Computed values

Calculations on Ti8C2N3 in C2/m with vdW-DF3-opt1 yield a D(E) averaged from about 0.4 eV below to about 0.4 eV above EF of 0.526 states/eV per atom. Calculations on neutral Pt on the Al site in RuPtNi2Al4 in P4/mmm (32-atom cell) with HSE06 yield a D(E) averaged from about 0.4 eV below to about 0.4 eV above EF of 0.268 states/eV per atom.